DFT results

revPBE+D3(BJ) run on cristobalite-like BAsO₄, V_B⁰, 30-site supercell finished: total magnetic moment per cell = 1 Bohr magnetons, max. atomic spin moment m_s = 0.476 Bohr magnetons
HSEsol run on AlGa₅N₆ (P31m), C_N (site 1 of 3), C doping level: 16.7% (remark: doubtful) finished: total magnetic moment per cell = 0.031 Bohr magnetons, max. atomic spin moment m_s = 0.009 Bohr magnetons
HSE03 run on In₂CuO₄ (I4₁/amd), Zn_In, 1 out of 8 finished: total magnetic moment per cell = 5 Bohr magnetons, max. atomic spin moment m_s = 0.855 Bohr magnetons
r2SCAN run on ordered Si₂.₅Ge₀.₅N₄ (Pm), In_Si (site 1 of 5), 1 out of 10 finished: total magnetic moment per cell = 0.998 Bohr magnetons, max. atomic spin moment m_s = 0.235 Bohr magnetons
LDA run on beta-Ge₃N₄ (P6₃/m), V_N⁰ (site 2 of 2), 28-site supercell (remark: doubtful) finished: total magnetic moment per cell = 0.323 Bohr magnetons, max. atomic spin moment m_s = 0.069 Bohr magnetons
PBEsol run on TiMg₂GeO₆ (R3), Ti_Mg⁰ (site 1 of 2), 40-site supercell finished: total magnetic moment per cell = 2.001 Bohr magnetons, max. atomic spin moment m_s = 0.752 Bohr magnetons
r²SCAN+D3(BJ) run on ordered Al₀.₇₅Ga₀.₂₅N (Pm3̄m), O_N (next to 6 Al), 1 out of 16 (remark: doubtful) finished: total magnetic moment per cell = 0.327 Bohr magnetons, max. atomic spin moment m_s = 0.045 Bohr magnetons
PBE run on open-framework Si (Si24), V_Si⁰ (site 1 of 3), 36-site supercell (remark: doubtful: the moment doesn't fit the electron count, so bands are partly filled on this k-mesh) finished: total magnetic moment per cell = 1.109 Bohr magnetons, max. atomic spin moment m_s = 0.175 Bohr magnetons
r2SCAN run on NbTaLa₂O₈ (P2), V_La⁰ (site 2 of 2), 24-site supercell finished: total magnetic moment per cell = 3 Bohr magnetons, max. atomic spin moment m_s = 0.526 Bohr magnetons
MS2 run on ordered Al₀.₇₅Ga₀.₂₅P (P4̄3m), Ge_Ga, 1 out of 4 (remark: doubtful: the moment doesn't fit the electron count, so bands are partly filled on this k-mesh) finished: total magnetic moment per cell = 0.704 Bohr magnetons, max. atomic spin moment m_s = 0.076 Bohr magnetons
PBEsol run on Mg6S2Se3Te (P3m1), neutral Mg vacancy (next to 3 Se and 1 Te), 48-atom cell (remark: doubtful) finished: total magnetic moment per cell = 0.222 Bohr magnetons, max. atomic spin moment m_s = 0.074 Bohr magnetons
PBE run on TiRb₄Se₄ (P4̄3m), V_Rb⁰, 36-site supercell finished: total magnetic moment per cell = 0.942 Bohr magnetons, max. atomic spin moment m_s = 0.259 Bohr magnetons
PBE run on Ge₇Si₅ (P3m1), P_Si (site 4 of 5), 1 out of 15 (remark: doubtful) finished: total magnetic moment per cell = 0.364 Bohr magnetons, max. atomic spin moment m_s = 0.023 Bohr magnetons
PBE run on Al₃GaIn₂N₆ (P3m1), Si_N (site 6 of 6), 1 out of 18 finished: total magnetic moment per cell = 1 Bohr magnetons, max. atomic spin moment m_s = 0.220 Bohr magnetons
PBEsol run on Sn₂SiGe₃ (P3m1), V_Si⁰ (next to 4 Sn), 36-site supercell (remark: doubtful) finished: total magnetic moment per cell = 0.170 Bohr magnetons, max. atomic spin moment m_s = 0.015 Bohr magnetons
PBE run on ordered WS₀.₂₅Se₁.₇₅ (P3m1), Bi_Se (site 2 of 7), 1 out of 21 (remark: doubtful: the moment doesn't fit the electron count, so bands are partly filled on this k-mesh) finished: total magnetic moment per cell = 0.625 Bohr magnetons, max. atomic spin moment m_s = 0.187 Bohr magnetons
HSE06 run on TiHfSr₂O₆ (I4/m), Bi_Hf, 1 out of 4 (remark: doubtful) finished: total magnetic moment per cell = 0.500 Bohr magnetons, max. atomic spin moment m_s = 0.072 Bohr magnetons
PBEsol run on Ga5Al3N8 (Cm), Cd substituting for Ga (site 3 of 4), 1 in 10 (remark: doubtful) finished: total magnetic moment per cell = 0.433 Bohr magnetons, max. atomic spin moment m_s = 0.089 Bohr magnetons
PW91 run on B20 CoSi, Zn_Co, 1 out of 16 (remark: doubtful: the moment doesn't fit the electron count, so bands are partly filled on this k-mesh) finished: total magnetic moment per cell = 0.509 Bohr magnetons, max. atomic spin moment m_s = 0.047 Bohr magnetons
PBE run on BaMgMnO3 (C2), Li substituting for Mg, 1 in 6 (remark: doubtful) finished: total magnetic moment per cell = 0.241 Bohr magnetons, max. atomic spin moment m_s = 4.207 Bohr magnetons
PBEsol run on ordered AlTe₀.₅Se₀.₅, As_Se in a sheet, 1 out of 9 finished: total magnetic moment per cell = 1 Bohr magnetons, max. atomic spin moment m_s = 0.196 Bohr magnetons
LDA run on Mo₄SSe₃Te₄ (P3m1), I_Te (site 3 of 4), 1 out of 12 (remark: doubtful) finished: total magnetic moment per cell = 0.000 Bohr magnetons, max. atomic spin moment m_s = 0.000 Bohr magnetons
PBEsol run on VHfO₄ (P2₁), v_O⁰ (site 4 of 4), 24-site supercell finished: total magnetic moment per cell = 6 Bohr magnetons, max. atomic spin moment m_s = 1.204 Bohr magnetons
r2SCAN run on CdCl2, S substituting for Cl in a sheet, 1 in 24 finished: total magnetic moment per cell = 1 Bohr magnetons, max. atomic spin moment m_s = 0.502 Bohr magnetons